Simulation summary

* SiC (space group P63mc), 4H polytype, in biaxial tension in (0001), equal strains in the plane, free along its normal: HSE06 on r2SCAN geometries (remark: not checked against measurements) biaxial σ_ideal (est. at r2SCAN peak strain) 50.8 GPa
* W (space group Im-3m), in biaxial tension in (111), equal strains in the plane, free along its normal: RPBE (remark: not checked against measurements; in r2SCAN an instability sets in before the peak) ideal biaxial strength (first maximum of the true stress) 47.2 GPa, engineering strain at the ideal biaxial strength 20 %
* cubic Ge (germanium) (space group Fd-3m, cubic), biaxial tension, ε_xx = ε_yy, σ_zz = 0, z ⊥ (110): RPBE (remark: not checked against measurements) ideal biaxial strength (first maximum of the true stress) 9.12 GPa, engineering strain at the ideal biaxial strength 16 %
* hexagonal Ru (ruthenium) (space group P63/mmc, hexagonal), biaxial tension, ε_xx = ε_yy, σ_zz = 0, z ⊥ (0001): RPBE (remark: not checked against measurements) ideal biaxial strength (first maximum of the true stress) 32.3 GPa, engineering strain at the ideal biaxial strength 12 %
* hexagonal GaN (gallium nitride) (space group P63mc, hexagonal), WZ, isotropic in-plane tensile strain in (10-10), out-of-plane σ_zz = 0: r2SCAN meta-GGA (remark: not checked against measurements; in r2SCAN an instability sets in before the peak) ideal biaxial strength (first maximum of the true stress) 33.6 GPa, engineering strain at the ideal biaxial strength 16 %, ratio of theoretical strength to biaxial modulus (σ_th/M) 0.084
* SiO2 (space group P3121), α-quartz structure, in biaxial tension in (10-10), equal strains in the plane, free along its normal: r2SCAN meta-GGA (remark: not checked against measurements; the crystal gives way abruptly) ideal biaxial strength (first maximum of the true stress) 35.5 GPa, engineering strain at the ideal biaxial strength 22.5 %
* rhombohedral LiNbO3 (lithium niobate) (space group R3c, rhombohedral), isostructural with LiNbO3, stretched biaxially to equal strains in the (10-10) plane, thickness free to change: GGA-PBEsol (remark: not checked against measurements) ideal biaxial strength (first maximum of the true stress) 10.0 GPa, engineering strain at the ideal biaxial strength 7.2 %
* cubic Al (aluminum) (space group Fm-3m, cubic), biaxial tension, ε_xx = ε_yy, σ_zz = 0, z ⊥ (100): GGA-PBEsol (remark: not checked against measurements) ideal biaxial strength (first maximum of the true stress) 6.37 GPa, engineering strain at the ideal biaxial strength 9 %
* hexagonal Si3N4 (silicon nitride) (space group P63/m, hexagonal), β-Si3N4 structure, equibiaxial tensile strain in the (0001) plane, out-of-plane lattice relaxed: r2SCAN meta-GGA (remark: not checked against measurements) ideal biaxial strength (first maximum of the true stress) 45.4 GPa, engineering strain at the ideal biaxial strength 12.8 %, ratio of theoretical strength to biaxial modulus (σ_th/M) 0.076
* Al2O3 (space group R-3c), corundum-type structure, in biaxial tension in (10-10), equal strains in the plane, free along its normal: HSE06 on r2SCAN geometries (remark: not checked against measurements; in r2SCAN an instability sets in before the peak) biaxial σ_ideal (est. at r2SCAN peak strain) 33.6 GPa
* hexagonal TaN (tantalum nitride) (space group P-6m2, hexagonal), isostructural with WC, stretched biaxially to equal strains in the (11-20) plane, thickness free to change: r2SCAN meta-GGA (remark: not checked against measurements) ideal biaxial strength (first maximum of the true stress) 53.6 GPa, engineering strain at the ideal biaxial strength 12 %, ratio of theoretical strength to biaxial modulus (σ_th/M) 0.065
* CoSi2 (space group Fm-3m), fluorite-type structure, in biaxial tension in (111), equal strains in the plane, free along its normal: r2SCAN meta-GGA (remark: not checked against measurements; in r2SCAN an instability sets in before the peak) ideal biaxial strength (first maximum of the true stress) 33.3 GPa, engineering strain at the ideal biaxial strength 18 %, ratio of theoretical strength to biaxial modulus (σ_th/M) 0.091